First-principles data

formula	space group	system	functional	remark	result	experimental value
CmO2	Fm-3m, No. 225	-0.5% (111) biaxial strain	DFT-HSE06	-	largest spin moment on one atom 6.041 μB	-
Ce2O3	P-3m1	-1.5% biaxial strain in the (11-20) plane	DFT-HSE06	-	largest spin moment on one atom 0.971 μB	-
Mn2CuSe4	Fd-3m, No. 227	parallel magnetic moments	WC	-	largest spin moment on one atom 2.604 μB	-
NiC2N2SeS	Cm	spins up-up-down	PBEsol+SOC	-	largest spin moment on one atom 1.202 μB; largest orbital moment on one atom, in size 0.096 μB	-
V2OF5	C2, No. 5	-	DFT-PBEsol	doubtful: differences from other cells or methods may come from unequal k-meshes, smearings or other settings	largest spin moment on one atom 1.090 μB	-
CrNa3H6	C2/m, No. 12	-1.5% (001) biaxial strain	TM	-	largest spin moment on one atom 0.955 μB	-
rhombohedral FeLaO3	-	uniaxially strained by +2% along [11-20]	DFT (LDA)	-	largest spin moment on one atom 3.528 μB	unstrained FeLaO3 (Pnma): ordered moment = 4.6 μB (for Fe)
CrLi3O8	I-42m, No. 121	-	DFT-r2SCAN	-	largest spin moment on one atom 1.280 μB	-
FeSbO4	I4_1md, No. 109	(001) plane strained biaxially by +2.4%, remaining dimensions unchanged	DFT-r2SCAN	-	largest spin moment on one atom 4.033 μB; energy relative to the unstrained cell 15.97 meV/atom; mean in-plane stress, positive in tension 9.005 GPa	-
NiLaO6Br	P312, No. 149	spiral magnetic structure, 120° turn angle	DFT (LDA)	doubtful: this method may have relaxed the cell to another structure than the given one	largest spin moment on one atom 0.000 μB; energy relative to the parallel start 0.000 meV per Ni atom	-
RhZnF6	P3, No. 143	-	DFT-PBEsol	-	largest spin moment on one atom 0.847 μB; energy relative to the R-3 order 45.33 meV/atom	-
Cr3BaO4	Cmmm, No. 65	-	DFT-HSE06	not the ground state	largest spin moment on one atom 3.573 μB	-
CuGeF4	C2/c, No. 15	-	DFT-r2SCAN	-	largest spin moment on one atom 0.760 μB	-
AmOCl	P4/nmm, No. 129	+2.25% strain along the [110] axis, no transverse cell relaxation	AM05+U	-	largest spin moment on one atom 6.115 μB	-
MoRb2OCl5	I4mm, No. 107	+2% (110) biaxial strain	DFT (LDA)	-	largest spin moment on one atom 0.765 μB	-
Mn2N	P-31m	spins 120° order	DFT-HSE06	-	largest spin moment on one atom 3.431 μB	Mn2N (orthorhombic, Pbcn): ordered moment = 1.6 μB (for Mn, 120 K)
CoFCl	P21/m	spins parallel	rev-vdW-DF2	-	largest spin moment on one atom 2.531 μB	-
MnCuRbTe2	I-4m2, No. 119	uniaxially strained by +1.2% along [001]	DFT-PBEsol	-	largest spin moment on one atom 4.073 μB; energy relative to the unstrained cell 0.319 meV/atom; uniaxial stress, positive in tension 0.347 GPa	-
CrCuSrS3	P2_1/m, No. 11	up-up-down-down spin configuration	DFT-r2SCAN	-	largest spin moment on one atom 2.717 μB; energy relative to the parallel start 38.66 meV per Cr atom	-
PuH3	P6_3/mmc, No. 194	-	DFT-HSE06	-	largest spin moment on one atom 4.059 μB	-
Rb3ErV2O8	P-3m1	on the lattice of K3ErV2O8	r2SCAN+SOC	-	largest spin moment on one atom 2.863 μB; largest orbital moment on one atom, in size 0.961 μB	-
BaSrRu2O6	Imm2	-	DFT-HSE06	-	largest spin moment on one atom 1.431 μB	-
Cs3OsO4	I4/mmm	-	PBEsol+SOC	-	largest spin moment on one atom 0.547 μB; largest orbital moment on one atom, in size 0.321 μB	-
MnYCsCl6	P-31m, No. 162	-	DFT-PBEsol	-	largest spin moment on one atom 4.321 μB; energy relative to the P312 order 69.44 meV/atom	-